Calculated properties

At the LAK on r2SCAN geometries level, an O atom (bonded to 1 In, 2 Ga and 1 Zn; 2.81 Å from the defect) at an O vacancy (charge 0; the missing O was bonded to 3 In; nearest metals In at 1.9 Å, In at 2.0 Å, In at 2.1 Å, Zn at 2.9 Å and Ga at 3.4 Å) in InGaZnO₄ (amorphous, quench rate = 3 K/ps) (remark: such values missed their lab check; a learned potential made the glass) shows a ¹⁷O quadrupolar coupling constant C_Q of 2.95 MHz.